Calculated properties

| compound | space group | method | lattice constant a [Å] | lattice constant c [Å] | density [g/cm³] | mean distance to the nearest neighbour [Å] |
|---|---|---|---|---|---|---|
| PdNiP | P-62m | PBEsol | 5.956 | 3.588 | 8.860 | 2.321 |